Simulation summary

[r2SCAN+rVV10] orthorhombic CdZn2TeSe2 (Cmc2_1, No. 36): density = 5.62 g/cm³, energy above competing phases = 31 meV/atom, cohesive energy = 2.79 eV/atom
[r²SCAN] triclinic Ni6CoMn8O23F (P1, No. 1): magnetic moment = 0.15 μB per atom
[r2SCAN+rVV10] NiMnTe3 (P3m1): formation energy = -0.35 eV per atom
[r2SCAN+rVV10] rhombohedral CuNi4Se5 (R3m, No. 160): calculated band gap = 0.00 eV
[r²SCAN] trigonal TiMo3Sn2 (P3m1, No. 156): magnetic moment = 0.00 μB per atom
[r²SCAN] monoclinic CsLiFeCrV2O9 (P2_1/m, No. 11): gain of a spin spiral over the lowest collinear order = 0.0 meV per magnetic atom, angle from collinear of the spiral's nearest spins that turn = 0.00 °, twist of the spin spiral = 0 ° per nm
[r²SCAN] rhombohedral LaCo6Si6 (R-3m, No. 166), spin polarization neglected: density = 6.41 g/cm³, cohesive energy = 4.91 eV/atom, states at Fermi level = 0.652 per eV per atom
[r2SCAN+rVV10] YNbPd2Se5 (P4/mmm): density = 7.28 g/cm³, energy above competing phases = 212 meV/atom, cohesive energy = 4.61 eV/atom, states at Fermi level = 0.34 per eV per atom
[r2SCANh] PrY2H6 (Immm): density = 4.78 g/cm³, energy above competing phases = 10 meV/atom
[r2SCAN+rVV10] monoclinic ruthenium trioxide (P2_1/c, No. 14): density = 5.77 g/cm³, energy above competing phases = 130 meV/atom, cohesive energy = 4.63 eV/atom, states at Fermi level = 0.43 per eV per atom
[a test of r2SCAN+U's magnetic order (no splitting calculated)] tetragonal BaNi2O3 (I4_1/amd, No. 141) (remark: not an altermagnet): mean altermagnetic splitting in HSE06 = 0.000 eV
[r²SCAN] tetragonal Y2IrO5 (P-4m2, No. 115): density = 7.27 g/cm³, energy above competing phases = 76 meV/atom, cohesive energy = 6.41 eV/atom
[r²SCAN] Tb6CrSbTe (P-6), (12-30) surface: surface energy = 0.90 J/m²
[r2SCANh] Mo2O3 (R-3c): calculated least direct gap = 0.20 eV, density = 7.44 g/cm³
[r²SCAN] beta-potassium silanide (Pnma, No. 62): mean energy to give off all its H2 = 0.57 eV per molecule, mass that it can give off as H2 = 4.31 %
[r²SCAN] MgNb2O6 (Pbcn), no spin: density = 5.02 g/cm³, cohesive energy = 6.47 eV/atom; vs expt.: MgNb2O6 (columbite, Pbcn): density = 5.04 g/cm³
[r2SCAN+rVV10] monoclinic strontium metaphosphate (P2_1, No. 4): bulk modulus = 53 GPa
[r2SCAN+rVV10] orthorhombic MgCdSe2 (Pna2_1, No. 33): formation energy = -1.09 eV per atom
[PBEsol] tetragonal Sc2WNiOs4B2 (P4/mbm, No. 127): formation energy = -0.48 eV per atom
[r2SCAN+U] FeScO3 (P63cm): density = 4.44 g/cm³
[r²SCAN] orthorhombic VRu3Si2 (Cmcm, No. 63): formation energy = -0.64 eV per atom
[r²SCAN] tetragonal Fe2NiGa4 (101) surface (I4/mmm, No. 139): surface energy = 1.46 J/m²
[r2SCAN+U] triclinic BaCo2GeO6 (P-1, No. 2), spin polarization neglected: density = 5.40 g/cm³
[HSE06] hexagonal MnCrVS3 (P6_322, No. 182): calculated band gap = 0.51 eV
[r2SCAN+U] triclinic Au5VO4 (P-1, No. 2): density = 10.87 g/cm³, energy above competing phases = 46 meV/atom, states at Fermi level = 0.11 per eV per atom
[r²SCAN] rhombohedral Ga7B3 (R-3m, No. 166): formation energy = 0.18 eV per atom
[r2SCAN+rVV10] monoclinic Ag2In2Te3S (C2, No. 5): density = 5.79 g/cm³, energy above competing phases = 22 meV/atom, cohesive energy = 3.15 eV/atom
[r²SCAN] spinel Co3Se4 (Fd-3m): calculated band gap = 0.34 eV
[r²SCAN] Ba6Hf4ReTcO18 (P2/m): volume = 14.1 Å³ per atom
[r²SCAN] SrVN2 (P4/nmm): shear modulus = 49 GPa, Young's modulus = 131 GPa
[HSE06] trigonal Ni7Mn8O24 (P-3, No. 147): formation energy = -1.52 eV per atom
[r2SCAN+DMFT on the frontier bands at 600 K with U = 3.5 eV and J = 0.35 eV, paramagnetic] orthorhombic Sr2MoO4 (Cmce, No. 64), u: 3.5, j: 0.35, bands: r2scan, kelvin: 600: paramagnet's lasting local moment along one axis by DMFT on the frontier bands = 1.9 μB